Calculated properties

germanium-silicon-selenium glass (50 at.% Ge, 11 at.% Si and 39 at.% Se) was studied in r2SCAN+rVV10 (remark: a learned potential made the glass), where its cv (harmonic, 100 K) equals 0.224 J/g·K, its cv (harmonic, 150 K) equals 0.277 J/g·K, its cv (harmonic, 200 K) equals 0.304 J/g·K, its cv (harmonic, 250 K) equals 0.320 J/g·K, its cv (harmonic, 300 K) equals 0.330 J/g·K and its cv (harmonic, 400 K) equals 0.340 J/g·K. Within r2SCAN+rVV10, amorphous Al70Hf22Si8 oxynitride with 34% N (remark: a learned potential made the glass) is found to have a dens. of 4.999 g/cm^3, an elastic modulus of 171.140 GPa, an average cation coordination of 4.649, an average bond length of 1.910 Å and an energy of formation ΔEf of -2.617 eV per atom.